{"compound": "Cs2Mn3Te4", "space_group": "Ibam", "method": "r2SCAN+rVV10", "net magnetic moment μ [μ_B/atom]": 0.0}
{"compound": "Ni4CoFe4S8", "space_group": "F-43m", "method": "GGA-PBE", "net magnetic moment μ [μ_B/atom]": 0.0}
{"compound": "RuSeS", "space_group": "Pca21", "method": "r²SCAN", "net magnetic moment μ [μ_B/atom]": 0.0}
{"compound": "Ba2CrPaO6", "space_group": "Fm-3m", "method": "r²SCAN", "net magnetic moment μ [μ_B/atom]": 0.0}
{"compound": "NaMn2PO", "space_group": "P4mm", "method": "r²SCAN", "net magnetic moment μ [μ_B/atom]": 0.0}
{"compound": "Nb3Cu2As4", "space_group": "R3m", "method": "r²SCAN", "net magnetic moment μ [μ_B/atom]": 0.0}
{"compound": "NaSr5Sn2Bi", "space_group": "Imm2", "method": "GGA-PBE", "net magnetic moment μ [μ_B/atom]": 0.0}
{"compound": "YAu2Sn", "space_group": "Fm-3m", "method": "r²SCAN", "net magnetic moment μ [μ_B/atom]": 0.0}
{"compound": "K2Po", "space_group": "Fm-3m", "method": "r2SCAN+rVV10", "net magnetic moment μ [μ_B/atom]": 0.0}
{"compound": "SrCaMnAlO5", "space_group": "Cm", "method": "r2SCAN+U+rVV10", "net magnetic moment μ [μ_B/atom]": 0.0}
{"compound": "La4Fe3RuO12", "space_group": "P-1", "method": "r2SCAN+U", "net magnetic moment μ [μ_B/atom]": 0.2}
{"compound": "NiInF4", "space_group": "Amm2", "method": "r2SCAN+U", "net magnetic moment μ [μ_B/atom]": 0.0}
{"compound": "BiFeO3", "space_group": "Cm", "experiment": "BiFeO3 (perovskite): saturation moment per atom = 0.01 μB (in a saturating field, 5 K, weak ferromagnetism of canted antiferromagnet, epitaxial film, SQUID magnetometry)", "method": "r²SCAN", "net magnetic moment μ [μ_B/atom]": 0.0}
{"compound": "LiTl2O2F3", "space_group": "P-3m1", "method": "r²SCAN", "net magnetic moment μ [μ_B/atom]": 0.0}
{"compound": "NiTeO4", "space_group": "P21212", "method": "r2SCAN+U", "net magnetic moment μ [μ_B/atom]": 0.0}
{"compound": "thulium sesquioxide", "space_group": "P-3m1", "method": "r²SCAN", "remark": "4f moments left out", "net magnetic moment μ [μ_B/atom]": 0.0}